Simulation summary

gaseous CoH(iPr-amd)⁺, quintet, cation of: (N,N'-diisopropylacetamidinato)hydridocobalt
functional: B2GP-PLYP-D3(BJ)//ωB97X-D3(BJ)
remark: the triplet is spin-contaminated, so the true gap may differ much; a ground state's spin is unsure
ΔE(quintet → triplet) excluding zero-point energy: 0.09 eV